Computed values

Ba5Sr6 in Immm by r²SCAN → average net Bader charge per Ba atom 0.25 e, average net Bader charge per Sr atom -0.21 e
C14H14Sn in P-1 by r2SCAN+rVV10 → average net Bader charge per Sn atom 1.57 e, average net Bader charge per C atom -0.14 e, average net Bader charge per H atom 0.03 e
Rb2LiErCl6 in Fm-3m by r2SCAN+rVV10 → average net Bader charge per Rb atom 0.89 e, average net Bader charge per Li atom 0.91 e, average net Bader charge per Er atom 2.11 e, average net Bader charge per Cl atom -0.80 e
K3Na2AgF9 in C2/m by r²SCAN → average net Bader charge per K atom 0.90 e, average net Bader charge per Na atom 0.89 e, average net Bader charge per Ag atom 1.73 e, average net Bader charge per F atom -0.69 e
ScMoN2 in R-3m by r²SCAN → average net Bader charge per Sc atom 1.83 e, average net Bader charge per Mo atom 1.62 e, average net Bader charge per N atom -1.73 e
Rb2Ce3S6 in C2/m by r2SCAN+rVV10 → average net Bader charge per Rb atom 0.82 e, average net Bader charge per Ce atom 1.94 e, average net Bader charge per S atom -1.25 e
Ag2(SH)Cl in P4mm by r2SCAN+rVV10 → average net Bader charge per Ag atom 0.52 e, average net Bader charge per H atom 0.01 e, average net Bader charge per S atom -0.37 e, average net Bader charge per Cl atom -0.67 e
Nb2VRu3 in P4/mmm by r²SCAN → average net Bader charge per Nb atom 1.06 e, average net Bader charge per V atom 1.15 e, average net Bader charge per Ru atom -1.09 e
Mn3O(PO4)3 in P2_1/m by r2SCAN+U → average net Bader charge per Mn atom 2.04 e, average net Bader charge per P atom 3.89 e, average net Bader charge per O atom -1.37 e
Nb5Ru6Ge in Immm by r²SCAN → average net Bader charge per Nb atom 1.14 e, average net Bader charge per Ru atom -0.96 e, average net Bader charge per Ge atom 0.07 e
Zr5Ru6Zn in Immm by r²SCAN → average net Bader charge per Zr atom 1.56 e, average net Bader charge per Ru atom -1.32 e, average net Bader charge per Zn atom 0.14 e
Ba2PdAu4Ga3 in P-4m2 by r²SCAN → average net Bader charge per Ba atom 1.33 e, average net Bader charge per Pd atom -0.34 e, average net Bader charge per Au atom -0.85 e, average net Bader charge per Ga atom 0.36 e